DFT results

We ran LDA on the (11-20) facet of rhombohedral ordered Mg₀.₅Cd₀.₅Se in R-3m, rhombohedral (5.9 Å film) (remark: doubtful: it includes the strain energy of another functional's geometry) and found that its surface energy σ is 0.88 J m⁻².

We ran HSE06 on the (001) facet of tetragonal cadmium(II) selenide (CdSe) in P4₂/mnm, tetragonal (4.3 Å film) and found that its surface energy σ is 0.29 J m⁻².

When the (11-20) surface of HfTaCN in P3m1 (6.2 Å film) is calculated with PBEsol, the surface energy σ is 3.37 J m⁻².

When the (110) facet of tetragonal Sr₄Ca₃ intermetallic in I4/mmm, tetragonal (9.7 Å film) is calculated with PBEsol, the surface energy σ is 0.44 J m⁻².

We ran SevenNet-l3i5 (machine-learned potential) on the (100) facet of orthorhombic ordered PbSe₀.₅Te₀.₅ in Pmn2₁, orthorhombic (11.4 Å film) and found that its surface energy σ is 0.30 J m⁻².

We ran r2SCAN on the (001) facet of scheelite-type strontium chromate(VI) (12.3 Å film) and found that its surface energy σ is 0.47 J m⁻².

We ran PBEsol+SOC on the (110) facet of tetragonal Sc₂FePt intermetallic in P4/mmm, tetragonal (9.0 Å film) (remark: doubtful: it includes the strain energy of another functional's geometry) and found that its surface energy σ is 1.82 J m⁻².

We ran PET-OMAD-S (machine-learned potential) on the (001) surface of ScNbGe in P4/nmm (14.8 Å film) and found that its surface energy σ is 0.99 J m⁻².